Calculated properties

indium zinc oxide (amorphous, 1 In per 3 Zn), O atom (bonded to 1 In and 2 Zn; 1.50 Å from the defect) at interstitial H (charge -1; as a hydroxyl; nearest metals Zn at 2.3 Å, Zn at 2.4 Å, In at 2.7 Å, Zn at 2.7 Å and Zn at 2.8 Å) | LAK on r2SCAN geometries (remark: such values missed their lab check; a learned potential made the glass; it may ionize in a larger cell; metals trap two of the electrons, and in HSE06 such forms are almost never as stable as charge +1) | ¹⁷O C_Q: 3.85 MHz
(110) ZnF2 surface, reaction Zn* + 2 F* + Sn(acac)2(g) → Zn vacancy + ZnF(acac)(g) + SnF(acac)(g) at a top Zn atom (originally bonded to 5 F), 1.65 nm² cell | r2SCAN+rVV10 (remark: this method missed its lab check on which materials etch) | overall reaction energy per atom removed: 3.26 eV
a free-standing (01-12) film of 10 cation layers cut from α (corundum, R-3c) Al2O3, indexed on a 4.8 × 4.8 × 13.0 Å cell, bare | one-shot HSE06 on r2SCAN+rVV10 orbitals and geometries (remark: not checked against measurements; the k-mesh can miss a band edge) | electron affinity E_vac − EC (bulk EC, avg. of both faces): 0.01 eV
the reaction MoI4* + SiH3* → MoI3* + SiH3I* on Si-terminated Mo3Si(110) | harmonic transition-state theory on optB88-vdW//rev-vdW-DF2 (remark: the same calculation in rev-vdW-DF2 missed its lab check on barriers; only an estimate, as no saddle converged) | lg(k_rev/s⁻¹) at 300 °C, site-normalised, unit coverages: -1.7
amorphous 1:2:1 indium-gallium-zinc oxide, O atom (neighbours Ga at 1.82 Å (which has 4 O), In at 2.21 Å (4 O), In at 2.24 Å (6 O); 4.9 Å from the defect) at an O vacancy holding one H (charge 0; as H on metal; the missing O was bonded to 1 In and 2 Ga; nearest metals Ga at 1.9 Å, Ga at 1.9 Å, Zn at 3.0 Å, Ga at 3.1 Å and Ga at 3.2 Å) | r2SCAN (remark: not checked against measurements; a learned potential made the glass; this form is never the stable one in HSE06) | isotropic hyperfine interaction constant of the ¹⁷O nucleus: -61.0 MHz | smallest-magnitude ¹⁷O A-tensor principal component: -51.5 MHz | ¹⁷O HFC tensor principal value of intermediate magnitude: -51.7 MHz | largest-magnitude principal value of the ¹⁷O hyperfine tensor: -79.7 MHz
amorphous SiO2 with a methylated surface, used as a model of SiOCH, having 2.8 Si-CH3 and 1.4 OH per square nanometer, reaction ethanedithiol → C2H5S2* + H* (by S-H scission, opening one of the surface's Si-O bonds; ethanedithiol = 1,2-ethanedithiol), 1.45 nm² cell, gas at 10 Pa | transition-state theory on optB88-vdW//r2SCAN+rVV10 (remark: r2SCAN+rVV10 missed its lab check on sticking probabilities; one patch of a glass that a learned potential made; the slab may have a lower form) | activation energy for reaction out of the adsorbed state from the Arrhenius equation at 250 °C: 1.40 eV | log10 k_fwd (k_fwd in s⁻¹, adsorbed reactant) at 250 °C: -1.7 | base-10 logarithm of the reverse rate coefficient in s⁻¹ at 250 °C: 5.6 | log10 of the one-way (forward) rate per site in s⁻¹ at 250 °C, with no reverse reaction: -5.3
gaseous ReOCl3⁻, doublet, anion of: trichlorooxorhenium | ωB97X-D3(BJ) | E_ZPE: 0.167 eV | harmonic wavenumber of the lowest-frequency vibration: 57 cm⁻¹ | highest harmonic vibrational frequency: 1032 cm⁻¹
gas-phase dissociative electron attachment e⁻ + Zr(OEt)3 → Zr(OEt)2⁻ + OEt | ωB97M-V//ωB97X-D3(BJ) (remark: not checked against measurements; a structure keeps a stray imaginary mode) | thermochemical threshold Eth(0 K): 4.45 eV